Simulation summary

| Formula | Space group | Method | Theoretical E$_{gap}$ [eV] |
|---|---|---|---|
| Sn2Ge2O7 | P-1 | hybrid DFT (HSE06) | 3.09 |